First-principles data

Task: estimate the r2SCAN result for Sn<sub>2</sub>Co<sub>2</sub>Hf (#59).
Answer: DOS at E<sub>F</sub> with SOC 0.28 per eV per atom

Q: What does r2SCAN give for Au<sub>3</sub>Cu<sub>4</sub>SrO<sub>12</sub> (#204)?
A: The DOS at E<sub>F</sub> with SOC is 0.52 per eV per atom.

Task: estimate the r2SCAN result for La2Ir4CuGa3 (P-4m2).
Answer: DOS at E<sub>F</sub> with SOC 0.38 per eV per atom

Q: What does r2SCAN give for Pt<sub>4</sub>NiLa<sub>2</sub>Sb<sub>3</sub> (#115)?
A: The DOS at E<sub>F</sub> with SOC is 0.49 per eV per atom.

Task: estimate the r2SCAN result for Au9InSn2 (P-1).
Answer: DOS at E<sub>F</sub> with SOC 0.30 per eV per atom

Task: estimate the r2SCAN result for Ti<sub>2</sub>Hf<sub>4</sub>C<sub>3</sub>Sb<sub>3</sub> (#15).
Answer: DOS at E<sub>F</sub> with SOC 0.49 per eV per atom

Q: What does r2SCAN give for PtFeNb<sub>6</sub> (#200)?
A: The DOS at E<sub>F</sub> with SOC is 0.72 per eV per atom and the binding energy per atom relative to free atoms (SOC included) is 6.22 eV atom⁻¹.

Q: What does r2SCAN give for Al<sub>3</sub>Cu<sub>2</sub>RhHf<sub>3</sub> (#189)?
A: The DOS at E<sub>F</sub> with SOC is 0.58 per eV per atom and the binding energy per atom relative to free atoms (SOC included) is 5.27 eV atom⁻¹.

Q: What does r2SCAN give for PtRh<sub>6</sub>V<sub>2</sub> (#12)?
A: The DOS at E<sub>F</sub> with SOC is 1.07 per eV per atom and the binding energy per atom relative to free atoms (SOC included) is 5.43 eV atom⁻¹.

Q: What does r2SCAN give for PtMg<sub>7</sub>Ge<sub>2</sub> (#156)?
A: The DOS at E<sub>F</sub> with SOC is 0.21 per eV per atom.

Task: estimate the r2SCAN result for Zn<sub>5</sub>Pt<sub>6</sub>Pd (#71).
Answer: DOS at E<sub>F</sub> with SOC 0.34 per eV per atom

Task: estimate the r2SCAN result for Au<sub>3</sub>NiMg<sub>4</sub> (#123).
Answer: DOS at E<sub>F</sub> with SOC 0.32 per eV per atom

Q: What does r2SCAN give for IrRuFeGe (#216)?
A: The DOS at E<sub>F</sub> with SOC is 0.55 per eV per atom.

Task: estimate the r2SCAN result for Pb<sub>2</sub>TcTh<sub>6</sub> (#189).
Answer: DOS at E<sub>F</sub> with SOC 0.91 per eV per atom

Q: What does r2SCAN+rVV10 give for CaSbTe<sub>2</sub> (#123)?
A: The DOS at E<sub>F</sub> with SOC is 0.34 per eV per atom.

Task: estimate the r2SCAN result for ZnAu<sub>5</sub>Mg<sub>4</sub> (#123).
Answer: DOS at E<sub>F</sub> with SOC 0.28 per eV per atom

Task: estimate the r2SCAN result for ZrRh2Au (P4/mmm).
Answer: DOS at E<sub>F</sub> with SOC 0.75 per eV per atom

Task: estimate the r2SCAN result for W<sub>12</sub>SiB<sub>6</sub> (#204).
Answer: DOS at E<sub>F</sub> with SOC 0.50 per eV per atom and binding energy per atom relative to free atoms (SOC included) 7.16 eV atom⁻¹

Q: What does r2SCAN give for Au<sub>4</sub>VSc (#123)?
A: The DOS at E<sub>F</sub> with SOC is 0.23 per eV per atom.

Task: estimate the r2SCAN+rVV10 result for Sr3AuN (Pm-3m).
Answer: DOS at E<sub>F</sub> with SOC 0.47 per eV per atom

Q: What does r2SCAN give for CoHfB<sub>3</sub> (#63)?
A: The DOS at E<sub>F</sub> with SOC is 0.14 per eV per atom and the binding energy per atom relative to free atoms (SOC included) is 6.51 eV atom⁻¹.

Q: What does r2SCAN give for AuPd<sub>5</sub>Mn<sub>4</sub> (#12)?
A: The DOS at E<sub>F</sub> with SOC is 0.18 per eV per atom.

Task: estimate the r2SCAN+rVV10 result for SnPb<sub>2</sub>GeS<sub>5</sub> (#36).
Answer: DOS at E<sub>F</sub> with SOC 0.04 per eV per atom

Task: estimate the r2SCAN result for HfMnSi (P4/nmm).
Answer: DOS at E<sub>F</sub> with SOC 0.53 per eV per atom and binding energy per atom relative to free atoms (SOC included) 5.32 eV atom⁻¹